Compound, Space group, Case, Theory, Remark, Result
A-La2O3, -, "substitutional bromine impurity at the oxygen site (Br_O), substitutional site 1a, first coordination shell 6 × La and 6 × O, average site-to-neighbour distance 2.94 Å", DFT-HSE06, r2SCAN misplaces the host's 4f levels; a less sure level; may be too shallow; the host's gap may be too narrow; this method missed its lab check, ε(0/+1) − Ev 4.82 eV; donor ionization energy (0/+1) 0.45 eV
tetragonal PbTiO3, -, ruthenium at an interstitial site (Ru_i), r2SCAN with HSE06 band edges, a lower state may be missing; less sure for a partly filled d or f shell; the host's gap is unsure, ε(+1/+2) − Ev 1.26 eV; Ec − ε(+1/+2) 1.80 eV; ε(0/+1) − Ev 1.57 eV; donor ionization energy (0/+1) 1.48 eV
rutile GeO2, -, "substitutional tungsten impurity at the germanium site (W_Ge), global-minimum configuration found for each charge state", DFT-HSE06, not checked against measurements, "ε(+1/+2) − Ev 1.51 eV; pressure dependence of the (+2/+1) level above EV, d(ET − EV)/dP -8 meV/GPa; rate of change with pressure of EC − ET for the (+2/+1) level 61 meV/GPa"
B-Ta2O5, -, substitutional lanthanum impurity at the tantalum site (La_Ta), DD-RSH-CAM, less sure for a partly filled d or f shell; the carriers may be the host's own; a charge may not be stable, ε(+3/+4) − Ev 1.26 eV; Ec − ε(+3/+4) 4.40 eV; ε(+2/+3) − Ev 1.60 eV; Ec − ε(+2/+3) 4.06 eV
"Ga-doped puckered SnS monolayer, Ga on the Sn sublattice, free-standing", -, -, r2SCAN+rVV10 + SOC, such values missed their lab check, ε(-1/+1) − Ev 0.99 eV; Ec − ε(-1/+1) 0.80 eV; absolute (+1/-1) transition level (vacuum level = 0) -3.98 eV
wurtzite CdS, "P63mc, hexagonal", substitutional nitrogen impurity at the sulfur site (N_S), DFT-HSE06, a charge may not be stable; not checked against measurements, ε(+2/+3) − Ev 0.12 eV; Ec − ε(+2/+3) 2.11 eV
2H-WSe2, -, substitutional rhodium impurity at the tungsten site (Rh_W), r2SCAN+rVV10 with HSE06 band edges, less sure for a partly filled d or f shell; a charge may not be stable, ε(-2/-1) − Ev 1.39 eV; Ec − ε(-2/-1) 0.11 eV
additional cobalt atom in the amorphous Si3N4 matrix, -, mean of per-cell minimum-energy sites, PBEsol on r2SCAN geometries, not checked against measurements; a learned potential made the glass; the guest binds to a flaw of the glass in some cells; this method may prefer other sites, ε(0/+1) − Ev 1.16 eV; acceptor ionization energy (-1/0) 1.86 eV
ordered Hf0.5Zr0.5O2, "Pc, monoclinic", "vacancy-gallium pair (v_O–Ga_Hf), alloy with ordered site occupancies, energetically preferred defect structure taken separately for each charge", DFT-r2SCAN, one charge would lose its carrier to a band; not checked against measurements, "ε(+1/+2) − Ev -0.15 eV; pressure dependence of the (+2/+1) level above EV, d(ET − EV)/dP -1 meV/GPa; rate of change with pressure of EC − ET for the (+2/+1) level 14 meV/GPa"
wurtzite AlN, P63mc, "Sr on Al's site, in its lowest form at each charge", DFT-r2SCAN, not checked against measurements, "ε(0/+1) − Ev 0.28 eV; pressure dependence of the (+1/0) level above EV, d(ET − EV)/dP -2 meV/GPa; rate of change with pressure of EC − ET for the (+1/0) level 44 meV/GPa"
an adatom of Cl on free-standing monolayer antimonene (buckled honeycomb), -, -, DFT-HSE06, such values missed their lab check, ε(0/+1) − Ev 0.37 eV; donor ionization energy (0/+1) 1.43 eV; absolute (+1/0) transition level (vacuum level = 0) -4.87 eV; acceptor ionization energy (-1/0) 0.75 eV; Ec − ε(-1/0) 1.05 eV; absolute (0/-1) transition level (vacuum level = 0) -4.49 eV
anatase TiO2, "I41/amd, tetragonal", substitutional barium impurity at the titanium site (Ba_Ti), r2SCAN with HSE06 band edges, the host's gap is unsure; the carriers probably lie mostly on the host's atoms, ε(-2/0) − Ev 1.93 eV; Ec − ε(-2/0) 1.71 eV
monoclinic HfO2, P21/c, Gd on Hf's site, DFT-HSE06, the host's gap may be too narrow; not checked against measurements; 4f levels left out, ε(-1/+1) − Ev 0.79 eV; Ec − ε(-1/+1) 4.89 eV
GaN, -, "vacancy-cadmium pair (v_N–Cd_Ga), spin state with total moment 1 μB for defect charge +1 and 0 μB for defect charge 0", DFT-r2SCAN, one charge is never the lowest (negative U); this method missed its lab check, ε(0/+1) − Ev 0.06 eV; donor ionization energy (0/+1) 2.31 eV
Sn interstitial inside the layer of free-standing monolayer 1T-SnS2, -, -, DFT-HSE06, the same atoms are lower as another defect; such values missed their lab check, ε(+1/+2) − Ev 1.29 eV; Ec − ε(+1/+2) 1.24 eV; absolute (+2/+1) transition level (vacuum level = 0) -6.15 eV; ε(0/+1) − Ev 1.62 eV; donor ionization energy (0/+1) 0.91 eV; absolute (+1/0) transition level (vacuum level = 0) -5.83 eV
N occupying the oxygen site in amorphous 3:2:1 In-Ga-Zn oxide, -, "threefold O site in the pristine host, with Ga at 1.82 Å, Zn at 1.88 Å and In at 2.14 Å", DFT-r2SCAN, "a learned potential made the glass; not checked against measurements, and a related check on crystals missed; one site in one model", ε(-1/+1) − Ev 1.43 eV
beta-Si3N4, -, "silver at an interstitial site (Ag_i), spin state with total moment 0 μB for defect charge -1 and 1 μB for defect charge -2", DD-r2SCAN, one charge is never the lowest (negative U), ε(-2/-1) − Ev 6.01 eV; Ec − ε(-2/-1) 0.94 eV
substitutional defect Sb_Se in an unsupported 1T-PtSe2 sheet one monolayer thick, -, -, dielectric-dependent range-separated hybrid r2SCAN, such values missed their lab check, ε(0/+1) − Ev 0.42 eV; donor ionization energy (0/+1) 2.05 eV; absolute (+1/0) transition level (vacuum level = 0) -6.02 eV; acceptor ionization energy (-1/0) 1.17 eV; Ec − ε(-1/0) 1.31 eV; absolute (0/-1) transition level (vacuum level = 0) -5.28 eV
4H-SiC, "P63mc, hexagonal", "substitutional magnesium impurity at the silicon site (Mg_Si), global-minimum configuration found for each charge state", DFT-HSE06, not checked against measurements, "ε(-2/-1) − Ev 1.21 eV; pressure dependence of the (-1/-2) level above EV, d(ET − EV)/dP 2 meV/GPa; rate of change with pressure of EC − ET for the (-1/-2) level 0 meV/GPa"
Ni adsorbed on a freestanding phosphorene monolayer, -, -, r2SCAN+rVV10, the carrier is lower when delocalised; the same atoms are lower as another defect; such values missed their lab check, acceptor ionization energy (-1/0) 1.63 eV; Ec − ε(-1/0) -0.60 eV; absolute (0/-1) transition level (vacuum level = 0) -3.56 eV
interstitial Cu in a-SiN:H with 20 at.% H, -, mean of per-cell minimum-energy sites, HSE06 on r2SCAN geometries, not checked against measurements; the glass is a bond-switching model; the guest binds to a flaw of the glass in some cells, ε(+1/+2) − Ev 0.38 eV; ε(-1/+1) − Ev 2.92 eV
Pt interstitial impurity inside a free-standing trigonal-prismatic (2H) MoS2 monolayer, -, -, dielectric-dependent range-separated hybrid r2SCAN, the same atoms are lower as another defect; such values missed their lab check, ε(+1/+2) − Ev 0.30 eV; Ec − ε(+1/+2) 2.46 eV; absolute (+2/+1) transition level (vacuum level = 0) -6.36 eV; ε(0/+1) − Ev 1.29 eV; donor ionization energy (0/+1) 1.47 eV; absolute (+1/0) transition level (vacuum level = 0) -5.37 eV
MgO, -, arsenic at an interstitial site (As_i), G0W0@r2SCAN + r2SCAN relaxation energies, a lower state may be missing; a charge may not be stable; an unsure finite-size correction; the carriers may be the host's own; the host's gap may be too narrow; the guest may have taken a host atom's site; not converged with the cell's size; not checked against measurements, ε(+3/+5) − Ev 0.45 eV
zinc-blende InP, F-43m, W on In's site, r2SCAN+rVV10 with HSE06 band edges, "spin-orbit coupling matters here, and is left out; less sure for a partly filled d or f shell; a charge may not be stable", ε(+1/+2) − Ev 0.03 eV; Ec − ε(+1/+2) 1.39 eV
W-substitutional Bi in freestanding ML 2H-WS2, -, -, dielectric-dependent range-separated hybrid r2SCAN, such values missed their lab check, ε(-2/-1) − Ev 2.77 eV; Ec − ε(-2/-1) 0.16 eV; absolute (-1/-2) transition level (vacuum level = 0) -3.66 eV
ordered In0.125Al0.875N, "Cm, monoclinic", "substitutional potassium impurity at the aluminum site (K_Al), ordered alloy, Wyckoff position 2a, coordinated by 4 N at an average distance of 1.91 Å", DD-RSH-CAM, a lower state may be missing, ε(-2/-1) − Ev 2.58 eV; Ec − ε(-2/-1) 2.64 eV
α-quartz SiO2, -, substitutional selenium impurity at the oxygen site (Se_O), r2SCAN with HSE06 band edges, a charge may not be stable; an unsure finite-size correction; the carriers may be the host's own; the host's gap may be too narrow, ε(+1/+2) − Ev 0.03 eV; Ec − ε(+1/+2) 7.76 eV
YAl3N4, "Cm, monoclinic", "substitutional boron impurity at the yttrium site (B_Y), ordered alloy", r2SCAN with HSE06 band edges, the host's gap may be too narrow, ε(0/+2) − Ev 1.07 eV; Ec − ε(0/+2) 2.64 eV
carbon ad-atom on a single freestanding sheet of 2H-phase MoTe2, -, -, dielectric-dependent range-separated hybrid r2SCAN, the same atoms are lower as another defect; such values missed their lab check, ε(+1/+2) − Ev 0.12 eV; Ec − ε(+1/+2) 1.78 eV; absolute (+2/+1) transition level (vacuum level = 0) -5.27 eV; ε(0/+1) − Ev 0.76 eV; donor ionization energy (0/+1) 1.15 eV; absolute (+1/0) transition level (vacuum level = 0) -4.64 eV
ordered Ge0.25Si0.75, "P-4m2, tetragonal", "substitutional platinum impurity at the germanium site (Pt_Ge), ordered alloy", DFT-HSE06, "spin-orbit coupling matters here, and is left out; less sure for a partly filled d or f shell; this method missed its lab check", ε(0/+1) − Ev 0.14 eV; donor ionization energy (0/+1) 0.79 eV
Se-substitutional Pt in freestanding ML 2H-MoSe2, -, -, DFT-HSE06, such values missed their lab check, acceptor ionization energy (-1/0) 1.84 eV; Ec − ε(-1/0) 0.14 eV; absolute (0/-1) transition level (vacuum level = 0) -3.88 eV
an extra Cu atom in amorphous Zn2SiO4, -, mean over cells' lowest sites, HSE06 on r2SCAN geometries, not checked against measurements; a learned potential made the glass, ε(+1/+2) − Ev 2.14 eV